First-principles data

## CsAgBr2 (space group R-3m, No. 166)
r2SCAN+D4 results
remark: doubtful: it includes the strain energy of another functional's geometry
formation energy per atom: -1.28 eV/atom